Computed values

formula  case  theory  remark  quadrupole coupling C_Q of ¹⁷O [MHz]  field-gradient asymmetry η
InGaZnO₄ (amorphous, low density, 5.24 g/cm³)  O atom (neighbours Zn at 1.92 Å (which has 3 O), Zn at 2.07 Å (5 O), In at 2.15 Å (5 O), In at 2.18 Å (4 O); 2.98 Å from the defect) at interstitial H (charge -1; as H on metal; nearest metals In at 1.7 Å, Ga at 3.1 Å, Ga at 3.5 Å, Zn at 3.7 Å and Ga at 3.7 Å)  HSE06 on r2SCAN geometries  such values missed their lab check; a learned potential made the glass; usually not the lowest form at this charge  -3.73  0.07